Calculated properties

Crystal  Case  Theory  Remark  Energy of Mn in the substitutional position above its ground-state configuration there [eV]  Energy of the Mn–vacancy complex on Cu sites above the most stable Mn configuration there [eV]
Mn diffusion along the coincidence interface of Cu(111) with Al-terminated wurtzite AlN(0001)  surface cell ratio 13:9, misorientation 13.9°, ε1 = -2.2% and ε2 = -2.2% in AlN  GGA-PBEsol  the same calculation in r2SCAN missed its lab check; an idealized interface  0.00  1.18